| compound | system | functional | remark | Ge 3d5/2 BE (vs. E_vac of the adsorbate-free surface, one-point calibration to experiment) [eV] | Ge 3d5/2 chemical shift referenced to the substrate's own Ge 3d5/2 line [eV] |
|---|---|---|---|---|---|
| bare Si0.5Ge0.5(100) slab with surface dimers buckled in a p(2 × 2) pattern | surface Ge atom (bonded to 3 Si, and to Si of the adsorbate; 0.5 Å below the adsorbate-free surface's top heavy atom) beside reacted SiHCl3 (split into Cl2HSi (on Ge) and Cl (on Si)), coverage 0.82 × 10¹⁴ cm⁻² | HSE06 ΔSCF on r2SCAN+rVV10 geometries | its lab check passed, but had no case like this; one random arrangement of the alloy; a 3p hole stands in for the 3d one; other products may be lower | 34.17 | 0.23 |